Simulation summary

Crystal  Space group  Case  Functional  Remark  Result
zinc-blende CdTe  F-43m  Hf on Cd's site  r2SCAN+rVV10 with HSE06 band edges  a further charge may be stable  highest thermodynamically stable charge state 2 e; lowest thermodynamically stable charge state 0.00 e
rhombohedral Sb$_{2}$Te$_{3}$  -  substitutional beryllium impurity at the antimony site  DD-RSH-CAM  this method missed its lab check  highest thermodynamically stable charge state 0.00 e; lowest thermodynamically stable charge state -1 e
ordered Ga$_{0.25}$Al$_{0.75}$P  P-43m  substitutional potassium impurity at the gallium site, ordered alloy  DD-RSH-CAM  a further charge may be stable  highest thermodynamically stable charge state 1 e; lowest thermodynamically stable charge state -2 e
cubic Sc$_{2}$O$_{3}$  -  substitutional palladium impurity at the scandium site, at the 8a Wyckoff position with 6 O nearest neighbours, average distance 2.12 Å  HSE  a charge may not be stable; a further charge may be stable  highest thermodynamically stable charge state 1 e
Al2SbAs  P-4m2  Ge on As's site, an ordered alloy  HSE  not checked against measurements  highest thermodynamically stable charge state 0.00 e; lowest thermodynamically stable charge state -1 e
cristobalite-like GeSe$_{2}$  I-42d  substitutional carbon impurity at the selenium site  DD-RSH-CAM  a charge may not be stable; a further charge may be stable  highest thermodynamically stable charge state 2 e
YAG (Y3Al5O12)  Ia-3d  As on O's site  HSE  a charge may not be stable; the carriers may be the host's own; a further charge may be stable; not checked against measurements  highest thermodynamically stable charge state 7 e
stibnite (Sb$_{2}$S$_{3}$)  -  substitutional phosphorus impurity at the sulfur site, Wyckoff 4c, CN = 3 (Sb), d$_{avg}$ = 2.72 Å  HSE  a further charge may be stable; not checked against measurements  highest thermodynamically stable charge state 5 e; lowest thermodynamically stable charge state -1 e